Calculated properties

We ran rev-vdW-DF2 on an ordered monolayer of the thiol C11H24OS (R-SH → RS* + ½ H2, R = 11-hydroxyundecyl) on clean Cu(100) (4.51 molecules/nm², 2 per cell) (remark: this kind of calculation missed its lab check; without the metal adatoms that real thiolates bind; such tilts were far too large) and found that its average tail tilt angle from the surface normal is 35.5 degrees.

We ran rev-vdW-DF2 on an ordered monolayer of the phosphonic acid C8H19O3P (R-PO(OH)2 → RPO3H* + H*, R = octyl, H* on a surface anion) on bare (101)-oriented anatase TiO2 substrate (3.45 molecules/nm², 2 per cell) (remark: this kind of calculation missed its lab check; such tilts were far too large) and found that its average tail tilt angle from the surface normal is 51.5 degrees.